Q: What does hybrid DFT (HSE06) give for ordered CdSe₀.₅S₀.₅ [P3m1, no. 156]?
A: The calculated least direct gap is 1.73 eV.

Task: estimate the HSE06+D3 result for (NH₄)₂TiF₆ [P3̄m1, no. 164].
Answer: calculated least direct gap 7.29 eV, density 2.32 g/cm³ and energy above competing phases -59 meV/atom